Simulation summary

transition state of the gas-phase ligand exchange Cu(iPr-amd) + SiH(CH3)3 → CuH + Si(CH3)3(N(C(CH3)(NCH(CH3)2))(CH(CH3)2)), singlet path; iPr-amd: N,N'-diisopropylacetamidinate / ωB97X-D3(BJ) / d(Cu–N) of the breaking bond: 1.90 angstrom / Mayer bond order (MBO) of the Cu–N bond being broken: 0.57 / d(Si–H) of the breaking bond: 1.84 angstrom / Mayer bond order (MBO) of the Si–H bond being broken: 0.36 / d(Cu–H) of the forming bond: 1.55 angstrom / Mayer bond order (MBO) of the Cu–H bond being formed: 0.55
transition state of the gas-phase ligand exchange Cu(dmap)2 + BCl3 → Cu(dmap)Cl + BCl2OCH(CH2N(CH3)2)(CH3), doublet path; dmap: 1-dimethylamino-2-propoxide / ωB97X-D3(BJ) / d(Cu–N) of the breaking bond: 2.12 angstrom / Mayer bond order (MBO) of the Cu–N bond being broken: 0.38 / d(B–Cl) of the breaking bond: 2.51 angstrom / Mayer bond order (MBO) of the B–Cl bond being broken: 0.31 / d(Cu–Cl) of the forming bond: 2.27 angstrom / Mayer bond order (MBO) of the Cu–Cl bond being formed: 0.72